Calculated properties

We ran DFT-r2SCAN on a Ga dangling bond (backed by three As) with added F near the interface of Al2O3 on In0.5Ga0.5As(110) (In₀.₅Ga₀.₅As side of interface 2, the lower (110) face of In₀.₅Ga₀.₅As against Al₂O₃, 0.8 Å in) (remark: one site in one model; the site was built around H, so may be tight; a lower structure may be missing; a nearby site is lower; a lower state of another sort isn't counted; not checked against measurements) and found that its binding energy (positive if bound) relative to interstitial F 8.0 Å into the In0.5Ga0.5As (Fermi level at the VBM of In0.5Ga0.5As) is 1.33 eV, its binding energy (positive if bound) relative to interstitial F 8.0 Å into the In0.5Ga0.5As (Fermi level at mid-gap of In0.5Ga0.5As) is 1.33 eV and its binding energy (positive if bound) relative to interstitial F 8.0 Å into the In0.5Ga0.5As (Fermi level at the CBM of In0.5Ga0.5As) is 1.33 eV.
We ran r²SCAN-D4//PBE0-D3(BJ) on the gas-phase reaction RuF6 + SiH4 → RuHF5 + SiH3F (remark: not checked against measurements; a species has a lower, rearranged form) and found that its ΔH_rxn at 298 K is -102.9 kJ mol⁻¹.
We ran DFT-r2SCAN on an O atom (bonded to 3 In and 1 Zn; 3.26 Å from the defect) at interstitial H (charge +1; as a hydroxyl; nearest metals Ga at 2.4 Å, In at 2.6 Å, In at 2.6 Å, Zn at 2.7 Å and In at 2.8 Å) in amorphous mixed oxide of indium, gallium and zinc in the atomic proportions 3:1:2 (remark: such values missed their lab check; a learned potential made the glass) and found that its NQCC C_Q for ¹⁷O is 3.11 MHz and its quadrupolar asymmetry parameter η_Q is 0.79.
When a Pt atom (bonded to 9 Pt at 2.66 to 2.87 Å; in the electrode's outer plane) in a stack of monoclinic HfO2(010) between Pt(111) electrodes is calculated with PBEsol ΔSCF on r²SCAN geometries (remark: atoms' shifts narrowly missed their lab check; one small model of the interface), the Pt 4f core-level shift relative to the mean binding energy inside the electrode is -0.15 eV, the initial-state ΔBE(Pt 4f) vs. mean line in the electrode interior is -0.28 eV and the final-state contribution to the Pt 4f core-level shift relative to the mean line inside the electrode is 0.13 eV.
We ran r²SCAN+rVV10//rev-vdW-DF2 on solid Zn(tmeda)(C3H9SSi)2 (C3H9SSi has SMILES C[Si](C)(C)[S-]) (molecular crystal, space group C2/c, 6 formula units per primitive cell, an ordered model of a disordered crystal) (remark: the same calculation in rev-vdW-DF2 missed its lab check on differences between like compounds) and found that its magnitude of the static lattice energy (vibrations neglected) is 140.5 kJ mol⁻¹ and its approximate solid-to-gas enthalpy change at 298 K (static energy change − 2RT) is 135.5 kJ mol⁻¹.
When the gas-phase reaction Al(OMe)3 + HF → AlF(OMe)2 + MeOH is calculated with CCSD(T)//PBE0-D3(BJ) (remark: not checked against measurements), the ΔH_rxn at 298 K is -46.8 kJ mol⁻¹.
When beryllium-doped ZnO, hexagonal BN-like polymorph with planarity enforced, 50% cation-site doping (cell and ions relaxed to zero stress, single Zn₂₄Be₂₄O₄₈ SQS cell) is calculated with DFT (LDA) (remark: not checked against measurements), the energy relative to the wurtzite phase is 239.7 meV per formula unit.
We ran rev-vdW-DF2 on atomic Cl adsorbed on Al-terminated θ-CuAl2(001) precovered with 15.7 Al per nm² (lateral cell area: 1.46 nm²) (remark: the surface itself rearranges) and found that its net QTAIM charge on the adsorbate is -0.82 e, its ΔΦ_ads is 0.39 eV and its highest harmonic vibrational frequency of the adsorbate is 307 cm-1.
When the gas-phase dissociation ZnH(NHtBu)⁺ → Zn(NHtBu)⁺ + H is calculated with ωB97M-V//ωB97X-D3(BJ) (remark: not checked against measurements), the ΔE_diss(0 K) is 3.08 eV.
When CH₂OH* → HCHO* + H* on Ru(0001) is calculated with harmonic transition-state theory on optB88-vdW//rev-vdW-DF2 (remark: the same calculation in rev-vdW-DF2 missed its lab check on barriers), the log10 of the forward rate coefficient in s⁻¹ at 200 °C is 7.3, the log10 of the forward rate coefficient in s⁻¹ at 300 °C is 8.4, the log10 of the forward rate coefficient in s⁻¹ at 400 °C is 9.1 and the base-10 logarithm of the per-site reverse rate constant in s⁻¹ at 300 °C and unit coverages is 3.3.
When an adlayer of CN on the Si termination of NiSi₂(111) (lateral cell area: 1.15 nm²) is calculated with RPBE//rev-vdW-DF2 (remark: not checked against measurements; the surface itself rearranges; at best metastable in rev-vdW-DF2; lies above a mixture of thinner and denser layers in rev-vdW-DF2), the average formation energy ΔE_form per adsorbed species at 9.5 adsorbates/nm², with gaseous CH₄, NH₃ and H₂ as references is 3.37 eV.
When the gas-phase reaction [SrCl2]2 → 2 SrCl2 is calculated with a collision-limit estimate on ωB97M-V//PBE0-D3(BJ) (remark: not checked against measurements), the log10 of an upper bound on the high-pressure rate constant in s⁻¹ at 200 °C is -7.5, the log10 of an upper bound on the high-pressure rate constant in s⁻¹ at 300 °C is -3.0 and the log10 of an upper bound on the high-pressure rate constant in s⁻¹ at 400 °C is 0.2.
We ran DFT-PBEsol on the Σ3 (111)[1-10] symmetric tilt grain boundary in bcc W (remark: not checked against measurements) and found that its work of separation is 5.31 J m-2.
We ran r²SCAN on HSE06 geometries on a complex of a nitrogen interstitial and hydrogen at an interstitial site (Nᵢ–Hᵢ) in wurtzite GaN (charge +1, spin 1/2, about C1 symmetry, nucleus: Ga with 4 N at 1.89 to 1.99 Å, 2.73 Å from the atom with the most spin) and found that its ⁶⁹Ga quadrupolar coupling constant C_Q is 48.5 MHz and its integrated spin magnetization in the atom's Voronoi volume is 0.021 electrons.
When the removal of residual Cl from SiO₂ via Si–Cl cleavage by OH⁻(aq) in the cluster model Si(OSiH₃)(OH)₂-Cl (3 additional explicit water molecules, 1 M etchant, direct pathway without adduct formation) is calculated with LC-ωPBE-D3(BJ)/SMD//B3LYP-D4 (remark: this method missed its lab check), the Gibbs energy of activation at 25 °C taken as the largest increase from the reactants or any preceding minimum is 49.9 kJ mol⁻¹ and the log₁₀(k_TST/s⁻¹) per bond (25 °C, [etchant] = 1 M) is 4.0.
When F on O's site next to Si on Hf's site in monoclinic HfO2 (P21/c) (charge +1, at a 3-fold site of O, C1 symmetry, atom: the defect's Si, with 5 O as neighbours) is calculated with DFT-r2SCAN, the Einstein wavenumber ν̃_E in the stiffest direction with the remaining atoms held fixed is 544 cm-1, the single-atom vibrational frequency along the axis of intermediate stiffness with all other atoms frozen is 484 cm-1 and the single-atom vibrational frequency in the softest direction with all other atoms frozen is 476 cm-1.
When the surface step Rh(CH₂CHCH₂)* + H* → Rh* + CH₃CHCH₂* on a Rh(211) surface is calculated with rev-vdW-DF2 (remark: this method missed its lab check), the reaction barrier referenced to the separately adsorbed reactants is 0.65 eV.
We ran HSE06 on r²SCAN geometries on an In atom (neighbours O at 2.13, 2.17, 2.25, 2.32 and 2.34 Å; nearest metal Ga at 3.08 Å; 2.16 Å from the defect) with the most spin in its sphere at an O vacancy (charge +1; the missing O was bonded to 1 In, 1 Ga and 1 Zn; nearest metals In at 2.2 Å, Ga at 2.5 Å, Zn at 2.6 Å, Zn at 2.7 Å and In at 3.4 Å) in amorphous In-Ga-Zn oxide (In:Ga:Zn = 3:2:1) (remark: a learned potential made the glass; it may ionize in a larger cell; this form is never the stable one in HSE06) and found that its s contribution to the local spin moment in the PAW sphere is 0.138 electrons, its atomic p spin population (PAW sphere) is 0.037 electrons and its d spin density integrated over the atom's PAW sphere is 0.003 electrons.
We ran transition-state theory on rev-vdW-DF2//r²SCAN+rVV10 on the reaction O-H* + Hf(NMe2)4 → O-Hf(NMe2)3* + HNMe2 (Hf(NMe2)4 = tetrakis(dimethylamido)hafnium) at a full inhibitor layer of butyltrihydroxysilane (bound by Si(nBu)(OH)3 + H* → SiC4H11O2* + H2O; 2.8 per nm²), less one molecule per cell, on amorphous SiO₂ film surface with an areal OH density of 4.1/nm² (1.45 nm² surface unit cell, gas-phase pressure of 10 Pa) (remark: not checked against measurements; from a constrained structure, not a true saddle; one patch of a glass that a learned potential made; the slab has a lower form; with estimated vibrations) and found that its lg(k_rev/s⁻¹), T = 250 °C is 3.8 and its log10 of the reactive uptake coefficient at 250 °C is 0.0.
When a hafnium-for-silicon substitution (HfSi) in β-Si₃N₄ (under the most favourable growth conditions for the dopant, Δμ_Hf = -2.99 eV and Δμ_Si = -1.6 eV relative to the elemental phases) is calculated with r²SCAN with HSE06 band edges (remark: not checked against measurements), the formation energy at the VBM for charge state 0 is 1.86 eV, the formation energy at the VBM for charge state -1 is 6.65 eV, the formation energy at the VBM for charge state -2 is 11.78 eV and the midgap formation energy is 1.86 eV.
We ran DFT-r2SCAN on interstitial O in zinc-blende GaAs (F-43m) (charge -2) (remark: such values missed their lab check, which had only other elements; one k-point can split like atoms by about 0.3 eV) and found that its Ga 2p binding-energy shift from the defect-free crystal in the initial-state approximation (average of 4 atoms 2.1 Å from the defect center) is -0.77 eV and its Ga 2p binding-energy shift from the defect-free crystal in the initial-state approximation (average of 5 atoms 4.8 Å from the defect center) is -0.43 eV.
We ran DFT-r2SCAN on an O atom (neighbours Ga at 1.87 Å (which has 4 O), Zn at 1.99 Å (4 O), In at 2.09 Å (4 O), Zn at 2.28 Å (5 O); 3.78 Å from the defect) at an O vacancy holding one H (charge 0; as H on metal; the missing O was bonded to 2 In and 2 Zn; nearest metals In at 1.9 Å, Zn at 2.0 Å, Zn at 2.2 Å, In at 2.7 Å and Zn at 3.5 Å) in amorphous mixed oxide of indium, gallium and zinc in the atomic proportions 1:1:2 (remark: not checked against measurements; a learned potential made the glass; this form is never the stable one in HSE06) and found that its A_iso(¹⁷O) is -38.8 MHz, its ¹⁷O hyperfine coupling A_xx (smallest-magnitude principal value) is -29.2 MHz, its ¹⁷O hyperfine tensor eigenvalue of second-largest magnitude is -29.5 MHz and its ¹⁷O hyperfine coupling A_zz (largest-magnitude principal value) is -57.7 MHz.
We ran rev-vdW-DF2 on HfCp(NMe2)3 adsorbed on bare Ti(0001) (coverage 0.84 per nm², reacted: split into HfC11H21N3 (on Ti) and 2 × H (on Ti), 2 C-H bonds opened) (remark: the same calculation in r2SCAN+rVV10 missed its lab check; the program warned about an electronic state; other products may be lower) and found that its reactive adsorption energy E_ads vs. gas-phase adsorbate (more negative = stronger binding) is -5.74 eV.
When gaseous CoBr(CO)⁺ (cation of: bromo(carbonyl)cobalt) is calculated with ωB97M-V//ωB97X-D3(BJ), the ground-state multiplicity is 4.
When In on Si's site next to a vacancy of Si in diamond cubic Si (Fd-3m) (charge -2, spin 1/2, about C2h symmetry, nucleus: Si with 3 Si at 2.34 to 2.38 Å and 1 In at 2.81 Å, 3.76 Å from the atom with the most spin, mean of 2 alike) is calculated with PBEsol on HSE06 geometries (remark: rough, as it's sensitive to the k-mesh; the isotropic part lacks core polarization), the ²⁹Si isotropic hyperfine coupling constant is -22.5 MHz and the anisotropic ²⁹Si hyperfine constant b (A∥ = a + 2b) is -3.51 MHz.
When intermetallic SrHgPb (#186) (r2SCAN-relaxed structure) is calculated with PBEsol + Boltzmann transport with a constant mean free path (remark: not checked against measurements), the relative resistivity change in a transverse magnetic field (orbital effect, averaged over three axes, B times mean free path of 100 T nm) is 4.5 %, the relative resistivity change in a transverse magnetic field (orbital effect, averaged over three axes, B times mean free path of 1000 T nm) is 140 %, the longitudinal orbital magnetoresistance Δρ/ρ at Bℓ = 100 T nm, averaged over three axes is 1.7 % and the longitudinal orbital magnetoresistance Δρ/ρ at Bℓ = 1000 T nm, averaged over three axes is 22 %.
When a Si atom (bonded to 4 C at 1.78 to 1.90 Å; bonded to the added C; 5.1 Å into the 4H-SiC from the interface) at interstitial C (charge 0; spin moment 2 μB; 6.4 Å into the 4H-SiC from the interface) in a stack of SiO₂-covered 4H-SiC(112̄0) is calculated with r²SCAN ΔSCF on HSE06 geometries (remark: atoms' shifts narrowly missed their lab check; one small model of the interface; the mean of any spin-split line; the frozen core made Si's shifts 12% too large in test molecules), the defect-induced shift in the Si 2p binding energy of the same atom is -0.37 eV.
We ran DFT-r2SCAN on the W-N pair (W on Cu's site and interstitial N) in Cu (Fm-3m) (108-site supercell, 3.15 Å apart, sharing 3 host neighbours, N beside 6 Cu) (remark: not checked against measurements) and found that its binding energy (positive for attraction) is -0.174 eV.
We ran r²SCAN+rVV10 on single Ta atom on free-standing ML 1T-PtSe₂ with a top-bottom Se vacancy pair at the shortest possible separation (where the adatom comes to rest) and found that its q_Bader(Ta) is 1.82 e, its m_Hirshfeld(Ta) is 0.03 μB, its total magnetic moment is 1 μB, its r_min(Ta–Pt) is 2.39 Å and its r_min(Ta–Se) is 2.47 Å.
When the gas-phase dissociative ionization e⁻ + Htfac → CH3C(O)CHC(CF2)OH + F⁺ + 2 e⁻ (parent molecule: trifluoroacetylacetone (enol)) is calculated with PBE0-D3(BJ)//ωB97X-D3(BJ), the thermodynamic energy threshold E_thr at 0 K is 22.12 eV.
We ran RPBE on Mo2/Pt(111) (lowest total energy among the structures sampled, no cluster-surface reaction) (remark: the same calculation in r2SCAN+rVV10 missed its lab check) and found that its energy per atom to break the cluster up completely into isolated adatoms on the surface is 0.11 eV, its detachment energy of one atom to an isolated adatom is 0.22 eV, its energy per atom relative to the bulk metal is 1.24 eV and its cohesive energy per atom of the adsorbed cluster, including its bonding to the surface, vs. free atoms (positive = bound) is 4.41 eV.
We ran rev-vdW-DF2 on the reaction Ti(N(CH3)2)2Cl2* + H* → Ti(N(CH3)2)2Cl* + HCl* on Al-terminated γ-TiAl(110) (remark: this method puts whole depositions too far uphill) and found that its surface reaction energy ΔE, each adsorbate in its own cell is 1.91 eV.